DFT results

## Ga2Ru2Sc [No. 127]
r2SCAN results
formation energy from the elements: -0.5 eV atom⁻¹

## CoIrLa6Pt2 [No. 146]
r2SCAN results
ε_2^inter(0.5 eV): 75
ε_2^inter(0.75 eV): 46
ε_2^inter(1 eV): 35
ε_2^inter(1.25 eV): 26
ε_2^inter(1.5 eV): 21
ε_2^inter(2 eV): 18

## Cu2LaNaP2 [No. 164]
r2SCAN results
Fermi-level DOS projected onto La 5d orbitals (per eV per La atom): 0.23
Fermi-level DOS projected onto La 4f orbitals (per eV per La atom): 0.033
Fermi-level DOS projected onto Cu 3d orbitals (per eV per Cu atom): 0.054
Fermi-level DOS projected onto P 3p orbitals (per eV per P atom): 0.11

## Ni2O6TeZn [No. 58]
r2SCAN+U results
mean Ni spin magnetic moment including the spin polarization it induces: 2 Bohr magnetons